compound & symmetry & system & method & result \\
\hline
cadmium polonide (CdPo) & F$\bar{4}$3m & - & r²SCAN+rVV10 & free path beyond which half of the heat is carried at 300 K by the Boltzmann equation in r2SCAN 100.0 nm; share of the heat-carrying phonons' scattering that is by four-phonon collisions at 300 K by the Boltzmann equation in r2SCAN 66.1 % \\
Mg2Zn3SeS4 & Cmc21 & - & DD-RSH-CAM with spin-orbit coupling & calculated excess of the least direct gap over the band gap by DD-RSH-CAM 0.00 eV \\
ordered BeGe$_{0.5}$Si$_{0.5}$N$_{2}$ & I$\bar{4}$ & - & r2SCAN meta-GGA & electronic permittivity by r2SCAN 4.59 \\
cadmium hypophosphite (Cd(H$_{2}$PO$_{2}$)$_{2}$) & C2/c & - & r²SCAN+rVV10 & density 3.13 g/cm³; energy above competing phases 50 meV/atom; cohesive energy 3.85 eV/atom \\
MgRhSn$_{2}$ & Cmcm & - & r2SCAN meta-GGA & volume 20 Å³ per atom \\
Sc4SbTe3 & P63/mmc & - & r²SCAN+rVV10 & magnetic moment 0.0 μB per atom \\
silicon monoselenide (SiSe) & Cmc2$_{1}$ & - & r2SCAN meta-GGA & density 3.47 g/cm³; energy above competing phases 54 meV/atom; cohesive energy 3.94 eV/atom \\
AgIn$_{2}$AsTe$_{2}$ & Cc & - & r²SCAN+rVV10 & volume 32 Å³ per atom \\
RhV$_{2}$S$_{4}$ & C2/m & - & r2SCAN meta-GGA & depth of absorption at 30.4 nm by TDDFT 36.4 nm; depth of absorption at 58.4 nm by TDDFT 7.8 nm; reflectance at 30.4 nm by TDDFT 0.30 %; reflectance at 58.4 nm by TDDFT 27.1 % \\
Ca3Ru2O9 & P-1 & - & r2SCAN meta-GGA & formation energy -2.0 eV per atom \\
In$_{3}$AsS$_{2}$ & Immm & - & Meep, on r²SCAN & contrast of the mask's dense lines 92.8 %; mask's difference in best focus between two pitches 11.8 nm \\
(100)-oriented TlSn$_{3}$Te$_{4}$ surface & Cmmm & - & r²SCAN+rVV10 & work function 4.5 eV \\
Zn3BeS4 & I-42m & - & HSE06+D3 & volume 18 Å³ per atom \\
MgTi$_{2}$N$_{3}$ & P$\bar{3}$m1 & - & r2SCAN meta-GGA & volume 10 Å³ per atom \\
NaSr2AlP3 & C2/m & (111) surface & r²SCAN+rVV10 & surface energy 0.8 J/m² \\
MnFe$_{8}$ & I4/mmm & - & r²SCAN, harmonic & top of the phonon spectrum by r2SCAN 307 cm⁻¹; lowest phonon among the waves that double the cell (negative if imaginary) by r2SCAN 66 cm⁻¹; ratio of the lowest phonon gap's upper edge to its lower (1 if there is no gap) by r2SCAN 1; harmonic heat capacity per volume at 298 K by r2SCAN 3.179 MJ/(m³·K) \\